FeRhPdZn in F-43m was studied in r²SCAN, where its DOS within ~0.2 eV of E_F equals 0.619 states/eV per atom, its Fermi velocity averaged over the Fermi surface equals 3.121 10⁵ m/s, its electron spin polarization in an energy window around E_F equals -71.67 % and its maximum site-projected spin moment equals 3.450 Bohr magnetons.
Within LDA, a (010) slab of silver(II,III) oxide (about 9 Å thick, with C for the outermost O) is found to have a DOS within ~0.2 eV of E_F of 0.396 states/eV per atom.
the (101) Y₃CuZn₂ surface in P4/mmm (13.2 Å film) was studied in r²SCAN, where its DOS within ~0.2 eV of E_F equals 0.816 states/eV per atom.
Within GGA-PBEsol, the (010) ScZr₄In surface in Cmmm (21.2 Å film) is found to have a DOS within ~0.2 eV of E_F of 1.387 states/eV per atom.